Simulation summary

| Compound | Space group | Case | Method | Remark | Result |
|---|---|---|---|---|---|
| Ti3Te4 | No. 166 | - | r²SCAN+rVV10 | - | density of electronic states g(E) within roughly 0.2 eV on either side of the Fermi level 0.675 states/eV per atom; DOS spin polarization near EF 83.80 %; maximum spin magnetic moment on a single atom 1.550 Bohr magnetons |
| NbVB8 | C2/m | - | LDA+SOC | - | density of electronic states g(E) within roughly 0.2 eV on either side of the Fermi level 0.326 states/eV per atom |
| Ru5Pt3 | No. 38 | - | BEEF-vdW | - | density of electronic states g(E) within roughly 0.2 eV on either side of the Fermi level 1.426 states/eV per atom |
| Nb2Mo4RuPt | No. 47 | - | r²SCAN | - | density of electronic states g(E) within roughly 0.2 eV on either side of the Fermi level 0.991 states/eV per atom |
| V4GaSi | No. 123 | - | vdW-DF-cx | - | density of electronic states g(E) within roughly 0.2 eV on either side of the Fermi level 0.782 states/eV per atom |
| A15 Mo3Ir | - | +2% uniaxial deformation along [111] | mBEEF | - | density of electronic states g(E) within roughly 0.2 eV on either side of the Fermi level 1.038 states/eV per atom; strain-induced change in total energy 4.685 meV atom⁻¹; uniaxial stress (tension positive) 5.124 GPa |
| Pd3PtSn4 | Pm | - | GAM | - | density of electronic states g(E) within roughly 0.2 eV on either side of the Fermi level 0.263 states/eV per atom |
| VMoN2 | No. 58 | at the lattice parameters of NbMoN2 | r²SCAN | - | density of electronic states g(E) within roughly 0.2 eV on either side of the Fermi level 0.564 states/eV per atom |
| Ag5Pd | No. 155 | - | PBEsol+SOC | - | density of electronic states g(E) within roughly 0.2 eV on either side of the Fermi level 0.295 states/eV per atom |
| SrAu2 | No. 227 | - | r²SCAN | - | density of electronic states g(E) within roughly 0.2 eV on either side of the Fermi level 0.624 states/eV per atom; unscreened plasma energy averaged over polarisation directions 4.224 eV; directionally averaged resistivity–mean free path product 16.82 10⁻¹⁶ Ω m² |
| YAgSi | No. 187 | - | r²SCAN | - | density of electronic states g(E) within roughly 0.2 eV on either side of the Fermi level 0.465 states/eV per atom; ⟨vF⟩ 5.940 10⁵ m/s; polycrystalline shear modulus in the Voigt-Reuss-Hill approximation 42.17 GPa; Young's modulus (Voigt–Reuss–Hill average) 107.8 GPa; stiffness matrix element C11 196.8 GPa; stiffness matrix element C12 67.07 GPa |
| Ti2WNi | Fm-3m | +1.5% uniaxial strain along [001], other dimensions held | r²SCAN | - | density of electronic states g(E) within roughly 0.2 eV on either side of the Fermi level 0.454 states/eV per atom; ⟨vF⟩ 3.166 10⁵ m/s; strain-induced change in total energy 3.010 meV atom⁻¹; uniaxial stress (tension positive) 4.345 GPa |
| Hf4ZnC2P | No. 187 | - | optB86b-vdW | - | density of electronic states g(E) within roughly 0.2 eV on either side of the Fermi level 0.518 states/eV per atom |
| Ti3CN2 | No. 164 | - | mBEEF | - | density of electronic states g(E) within roughly 0.2 eV on either side of the Fermi level 0.374 states/eV per atom |
| Hf2O | P-3m1 | - | N12 | - | density of electronic states g(E) within roughly 0.2 eV on either side of the Fermi level 0.250 states/eV per atom; ⟨vF⟩ 6.348 10⁵ m/s |
| Ga4AlN2As3 | R3m | - | GGA-PBEsol | - | density of electronic states g(E) within roughly 0.2 eV on either side of the Fermi level 0.101 states/eV per atom; polycrystalline shear modulus in the Voigt-Reuss-Hill approximation 42.83 GPa; Young's modulus (Voigt–Reuss–Hill average) 111.0 GPa; stiffness matrix element C11 143.8 GPa; stiffness matrix element C12 64.83 GPa; stiffness matrix element C13 50.79 GPa |
| LaCoZn | No. 187 | at the lattice parameters of LaIrZn | LAK | doubtful: the cells may be in different spin or electronic states, so their differences needn't come from the stated change | density of electronic states g(E) within roughly 0.2 eV on either side of the Fermi level 0.977 states/eV per atom; ⟨vF⟩ 2.812 10⁵ m/s |
| LuHfZr2 | No. 65 | - | BLYP | - | density of electronic states g(E) within roughly 0.2 eV on either side of the Fermi level 1.393 states/eV per atom; ⟨vF⟩ 4.112 10⁵ m/s |
| Y2PdAg | No. 225 | - | GGA-PBEsol | - | density of electronic states g(E) within roughly 0.2 eV on either side of the Fermi level 0.717 states/eV per atom; ⟨vF⟩ 5.130 10⁵ m/s; polycrystalline shear modulus in the Voigt-Reuss-Hill approximation 30.20 GPa; Young's modulus (Voigt–Reuss–Hill average) 81.31 GPa; stiffness matrix element C11 123.0 GPa; stiffness matrix element C12 70.56 GPa |
| HfRh2Pt | No. 123 | - | r²SCAN | - | density of electronic states g(E) within roughly 0.2 eV on either side of the Fermi level 0.603 states/eV per atom; ⟨vF⟩ 5.027 10⁵ m/s |
| Ga2TeSe | R-3m | +4.5% shear strain between [11-20] and [1-100] | r²SCAN | - | density of electronic states g(E) within roughly 0.2 eV on either side of the Fermi level 0.401 states/eV per atom; ⟨vF⟩ 9.266 10⁵ m/s; strain-induced change in total energy 4.002 meV atom⁻¹; shear stress 1.120 GPa |
| TiAs | P-6m2 | -2% biaxial strain in the (0001) plane | TPSS | - | density of electronic states g(E) within roughly 0.2 eV on either side of the Fermi level 0.672 states/eV per atom; ⟨vF⟩ 2.742 10⁵ m/s; DOS spin polarization near EF -21.44 %; maximum spin magnetic moment on a single atom 0.539 Bohr magnetons; strain-induced change in total energy 8.275 meV atom⁻¹; average in-plane stress (tensile positive) -3.429 GPa |
| C49 zirconium disilicide | - | +1.5% uniaxial deformation along [100] | LAK | - | density of electronic states g(E) within roughly 0.2 eV on either side of the Fermi level 0.240 states/eV per atom |
| In2Sb | No. 194 | at the lattice parameters of In2Bi | TM | doubtful | density of electronic states g(E) within roughly 0.2 eV on either side of the Fermi level 0.354 states/eV per atom |
| BaPdGa | No. 187 | - | rSCAN | - | density of electronic states g(E) within roughly 0.2 eV on either side of the Fermi level 0.826 states/eV per atom; ⟨vF⟩ 4.132 10⁵ m/s |
| Ta2V3 | No. 69 | at p = 4 GPa | GGA-PBEsol | - | density of electronic states g(E) within roughly 0.2 eV on either side of the Fermi level 1.319 states/eV per atom |
| Sc2HfRh2 | No. 164 | - | HSE | - | density of electronic states g(E) within roughly 0.2 eV on either side of the Fermi level 0.503 states/eV per atom; polycrystalline shear modulus in the Voigt-Reuss-Hill approximation 43.82 GPa; Young's modulus (Voigt–Reuss–Hill average) 117.3 GPa; stiffness matrix element C11 186.8 GPa; stiffness matrix element C12 97.19 GPa; stiffness matrix element C13 98.86 GPa |
| Mo4GeC2Sb | P-6m2 | on the lattice of Nb4GeC2Sb | vdW-DF-cx | - | density of electronic states g(E) within roughly 0.2 eV on either side of the Fermi level 0.681 states/eV per atom |
| CaAg2GaGe | I4mm | on the lattice of SrAg2GaGe | HSE | - | density of electronic states g(E) within roughly 0.2 eV on either side of the Fermi level 0.332 states/eV per atom |
| PtSnS2Te2 | No. 156 | - | rVV10 | doubtful: it relaxed to a cell whose proportions differ from the given one's by over 8% | density of electronic states g(E) within roughly 0.2 eV on either side of the Fermi level 0.417 states/eV per atom; polycrystalline shear modulus in the Voigt-Reuss-Hill approximation 12.92 GPa; Young's modulus (Voigt–Reuss–Hill average) 35.21 GPa; stiffness matrix element C11 84.33 GPa; stiffness matrix element C12 48.67 GPa; stiffness matrix element C13 31.61 GPa |
| CaLa2Ga3 | P4/mmm | - | HSE | - | density of electronic states g(E) within roughly 0.2 eV on either side of the Fermi level 0.576 states/eV per atom |
| PbGe3Si | No. 44 | - | DFT-LDA | - | density of electronic states g(E) within roughly 0.2 eV on either side of the Fermi level 0.110 states/eV per atom |